Computed values

Task: estimate the RPBE on r²SCAN geometries result for vacancy-mediated Ti diffusion in RuSi (space group Pm-3m) (Si-site species + V_Si pair, chemical-potential range cut off by elemental precipitation or spontaneous vacancies, stability against other compounds not imposed) (remark: the same calculation in r2SCAN missed its lab check; diffusion in real samples may be far faster).
Answer: diffusion activation energy at the equilibrium vacancy concentration under Ru-rich conditions 3.45 eV and diffusion activation energy at the equilibrium vacancy concentration under Si-rich conditions 3.92 eV

Task: estimate the RPBE on r²SCAN geometries result for Rh migration by the vacancy mechanism in MoSi2 (space group I4/mmm) (starting from Rh on Si's site and a vacancy of Si, whose lowest pair has Rh moved to Mo's site, rich limits set by the pure elements or spontaneous vacancies, ignoring other compounds) (remark: the same calculation in r2SCAN missed its lab check; may not be converged with the cell's size; an upper bound; diffusion in real samples may be far faster).
Answer: diffusion activation energy at the equilibrium vacancy concentration under Mo-rich conditions 1.81 eV and diffusion activation energy at the equilibrium vacancy concentration under Si-rich conditions 2.50 eV

Task: estimate the r2SCAN result for vacancy-mediated Be diffusion in HfN (space group Fm-3m) (N-site species + V_N pair, chemical-potential range cut off by elemental precipitation or spontaneous vacancies, stability against other compounds not imposed) (remark: this method missed its lab check; diffusion in real samples may be far faster).
Answer: diffusion activation energy at the equilibrium vacancy concentration under Hf-rich conditions 3.87 eV and diffusion activation energy at the equilibrium vacancy concentration under N-rich conditions 4.76 eV

Q: What does r2SCAN give for vacancy-mediated Sc diffusion in Nb2N (space group P-31m) (Nb-site species + V_Nb pair, chemical-potential range cut off by elemental precipitation or spontaneous vacancies, stability against other compounds not imposed) (remark: this method missed its lab check; diffusion in real samples may be far faster)?
A: The diffusion activation energy at the equilibrium vacancy concentration under Nb-rich conditions is 6.13 eV and the diffusion activation energy at the equilibrium vacancy concentration under N-rich conditions is 4.55 eV.

Q: What does r2SCAN give for vacancy-mediated Ir diffusion in NbN (space group P-6m2) (Nb-site species + V_Nb pair, chemical-potential range cut off by elemental precipitation or spontaneous vacancies, stability against other compounds not imposed) (remark: this method missed its lab check; diffusion in real samples may be far faster)?
A: The diffusion activation energy at the equilibrium vacancy concentration under Nb-rich conditions is 5.55 eV and the diffusion activation energy at the equilibrium vacancy concentration under N-rich conditions is 2.89 eV.

Q: What does r2SCAN give for vacancy-mediated Ti diffusion in W (space group Pm-3n) (substitutional on the W site, paired with V_W) (remark: this method missed its lab check on differences between solutes)?
A: The diffusion activation energy at the equilibrium vacancy concentration is 6.85 eV and the Q at fixed vacancy concentration is 3.09 eV.

Task: estimate the optB86b-vdW on r²SCAN geometries result for vacancy-mediated Ca diffusion in Ni2Al3 (space group P-3m1) (Al-site species + V_Al pair, chemical-potential range cut off by elemental precipitation or spontaneous vacancies, stability against other compounds not imposed) (remark: the same calculation in r2SCAN missed its lab check; diffusion in real samples may be far faster).
Answer: diffusion activation energy at the equilibrium vacancy concentration under Ni-rich conditions 2.39 eV and diffusion activation energy at the equilibrium vacancy concentration under Al-rich conditions 3.42 eV

Q: What does RPBE on r²SCAN geometries give for vacancy-mediated Mg diffusion in Ti2AlC (space group P6_3/mmc) (substitutional on the Al site, paired with V_Al) (remark: the same calculation in r2SCAN missed its lab check; diffusion in real samples may be far faster)?
A: The Q with thermal equilibrium vacancies (relative to bulk Al) is 3.55 eV.

Task: estimate the PBEsol on r²SCAN geometries result for Zr migration by the vacancy mechanism in OsAl (space group Pm-3m) (starting from Zr on Os's site and a vacancy of Os, whose lowest pair has Zr moved to Al's site, rich limits set by the pure elements or spontaneous vacancies, ignoring other compounds) (remark: the same calculation in r2SCAN missed its lab check; an upper bound; diffusion in real samples may be far faster).
Answer: diffusion activation energy at the equilibrium vacancy concentration under Os-rich conditions 4.33 eV and diffusion activation energy at the equilibrium vacancy concentration under Al-rich conditions 3.63 eV

Task: estimate the r2SCAN result for vacancy-mediated Al diffusion in VN (space group P-6m2) (Al on an N site next to an N vacancy, the lowest-energy complex having Al shifted to V's site, μ limits set by elemental references or spontaneous vacancies, other phases excluded) (remark: this method missed its lab check; a structure wasn't relaxed in its final electronic state; an upper bound; diffusion in real samples may be far faster).
Answer: diffusion activation energy at the equilibrium vacancy concentration under V-rich conditions 3.25 eV and diffusion activation energy at the equilibrium vacancy concentration under N-rich conditions 5.96 eV

Q: What does RPBE on r²SCAN geometries give for vacancy-mediated Sb diffusion in ScAl (space group Pm-3m) (Sc-site species + V_Sc pair, chemical-potential range cut off by elemental precipitation or spontaneous vacancies, stability against other compounds not imposed) (remark: the same calculation in r2SCAN missed its lab check; the whole cell distorts, so it may depend on the cell's size; may not be converged with the cell's size; an upper bound; diffusion in real samples may be far faster)?
A: The diffusion activation energy at the equilibrium vacancy concentration under Sc-rich conditions is 1.55 eV and the diffusion activation energy at the equilibrium vacancy concentration under Al-rich conditions is 0.68 eV.

Task: estimate the RPBE on r²SCAN geometries result for vacancy-mediated Be diffusion in ZrSi2 (space group Cmcm) (replacing Si, paired with a vacancy on the Si sublattice, axis lengths c < a < b, element-rich limits from the pure elements or spontaneous vacancy formation, ignoring other compounds) (remark: the same calculation in r2SCAN missed its lab check; diffusion in real samples may be far faster).
Answer: diffusion activation energy at the equilibrium vacancy concentration under Zr-rich conditions 1.46 eV and diffusion activation energy at the equilibrium vacancy concentration under Si-rich conditions 2.29 eV